Calculated properties

* Pb₄Zr₃TiO₁₂ (PZT 75/25) (P1), (011) surface: r2SCAN surface energy 0.96 J/m2
* alpha-BaTi(PO₄)₂: r2SCAN volume 13.9 Å³/atom
* ScZrOs₂ (Fm-3m): phonons alone in PBEsol, at 300 K mean free path of electrons at 300 K 22.3 nm
* Mn8Rh (I4/mmm): r2SCAN volume 14.6 Å³/atom